Computed values

Compound, System, Method, Remark, Result
C vacancy near the interface of SiO2 on 4H-SiC(11-20), "0.8 Å into the 4H-SiC from interface 2, at a site bonded to 1 O + 3 Si", HSE06, one site in one model; one charge is only metastable; this method missed its lab check, "optical charge-transition level from charge -2 to -1, relative to the 4H-SiC VBM 3.11 eV; E_relax after vertical transition (-2 → -1) 0.58 eV; mass-weighted distortion ΔQ (-1/-2) 1.8 amu^½ Å"
an O vacancy near the interface of Al2O3 on 4H-SiC(0001), "3.4 Å into the amorphous Al2O3 from interface 1, the Si face, (0001), of 4H-SiC against Al2O3, at a site bonded to 3 Al", HSE06, one site in one model; one charge is only metastable; includes a wider rearrangement of the stack; not converged with the cell's size; a lower structure may be missing; this method missed its lab check; includes rebonding, "optical charge-transition level from charge +1 to +2, relative to the 4H-SiC VBM -0.13 eV; E_relax after vertical transition (+1 → +2) 3.33 eV; mass-weighted distortion ΔQ (+2/+1) 16.7 amu^½ Å"